Computed values

We ran r2SCAN on SnAsI (space group R3m, #160) and found that its effective mass of electrons is 0.26 mₑ.

When Sr2GaNbO6 (space group R-3) is calculated with r2SCAN+rVV10, the effective mass of electrons is 2.05 mₑ.

We ran r2SCAN+U+rVV10 on KMnCl3 (space group Pm-3m) and found that its effective mass of electrons is 0.94 mₑ.

We ran r2SCAN+D4 on BiYS₂I₂ (space group Pmm2, #25) and found that its effective mass of electrons is 0.30 mₑ.

We ran r2SCAN on Ta₃Sn₂InO₁₀ (space group P4/mmm, #123) and found that its effective mass of electrons is 0.58 mₑ.

When PbCaBr₄ (space group P2₁/c, #14) is calculated with r2SCAN, the effective mass of electrons is 0.99 mₑ.

We ran r2SCAN+rVV10 on PdPt3S4 (space group Cmmm) and found that its effective mass of electrons is 0.91 mₑ.

We ran PBE on Cu₂BaS₂ (space group I4/mmm, #139) and found that its effective mass of electrons is 0.31 mₑ.

We ran r2SCAN on strontium azide (Sr(N₃)₂) (space group Fddd, #70) and found that its effective mass of electrons is 0.85 mₑ.

We ran r2SCAN+rVV10 on Cu2MgGeSe4 (space group Pmn21) and found that its effective mass of electrons is 0.14 mₑ.

We ran r2SCAN on InSn2Cl5 (space group I4/mcm) and found that its effective mass of electrons is 0.65 mₑ.

We ran r2SCAN+rVV10 on Ruddlesden–Popper SnCs₂I₂Cl₂ and found that its effective mass of electrons is 0.36 mₑ.